DFT results

Sn15Mo4Ti9Hf12 in P-31m, (0001) slab | RPBE (remark: relaxed again to a volume 9% larger than its try's) | RPBE ΔE_ads(*Cl): -2.32 eV | DFT-RPBE OH adsorption energy: -2.14 eV | relative adsorption energy Ead(Cl) − Ead(OH) at the RPBE level: -0.18 eV
uranium trialuminide in Pm-3m, (111) slab | RPBE | RPBE ΔE_ads(*Cl): -1.82 eV | DFT-RPBE OH adsorption energy: -1.41 eV | relative adsorption energy Ead(Cl) − Ead(OH) at the RPBE level: -0.41 eV
cobalt monoboride in Cmcm, (111) slab | RPBE | RPBE ΔE_ads(*Cl): -0.37 eV | DFT-RPBE OH adsorption energy: -0.29 eV | relative adsorption energy Ead(Cl) − Ead(OH) at the RPBE level: -0.08 eV
nickeline (nickel monoarsenide) in P63/mmc, (10-10) slab | RPBE | RPBE ΔE_ads(*Cl): -0.07 eV
Be2NiCo in Fm-3m, (100) slab | RPBE | RPBE ΔE_ads(*Cl): -1.56 eV | DFT-RPBE OH adsorption energy: -1.03 eV | relative adsorption energy Ead(Cl) − Ead(OH) at the RPBE level: -0.53 eV
Pd2NiAs2 in Ibam, (010) slab | RPBE | RPBE ΔE_ads(*Cl): -0.07 eV